Simulation summary

Cu3VSe4 (copper vanadium selenide) in P-43m, neutral Cu vacancy; r2SCAN with the RPA's correction; Cu vacancy formation energy with RPA correction: 1.36 eV
GeSb4Te4 in P-3m1; r2SCAN+rVV10; average volume per atom: 30.8 A^3/atom
Ce2NiRh3 in R-3m, (01-12) surface; r2SCAN meta-GGA; surface energy per unit area: 1.43 J m⁻²
Bi4As3Se in Pm; r2SCAN+rVV10, Reuss's bound at 300 K; r2SCAN-calculated K_Reuss at room temperature: 39.1 GPa
CrO(PO4) in P4/n; r2SCAN+rVV10; theoretical density: 3.55 g/cm3; formation energy with respect to competing phases: -18 meV atom⁻¹; atomization energy per atom: 5.22 eV/atom
Nb16V15TeO80 in Cm; DFT (PBEsol) (remark: the magnetic order is undecided); maximum local moment m_max: 0.21 Bohr magnetons; magnetisation μ_0M: 0.01 T
BaCu4S4 in I4/m; r2SCANh; net spin moment: 0.00 μB/atom
Y3Ag2Al3 in Cmcm, He at an interstitial site; r2SCAN meta-GGA (remark: in a cell of 32 atoms); single-atom helium binding energy in the host: -1.03 eV; volume occupied by a single inserted He atom: 3.3 Å^3
NaBa3N in P63/mmc; r2SCAN meta-GGA (remark: the magnetic order is undecided); net spin moment: 0.09 μB/atom
ScPd2Au in Pmmn; r2SCAN+rVV10; E_f: -0.81 eV/atom
CeRuRh in Imma, (110) surface; r2SCAN meta-GGA; surface energy per unit area: 1.41 J m⁻²
Ba8Zr7TiO24 in P4mm; r2SCAN0; net spin moment: 0.00 μB/atom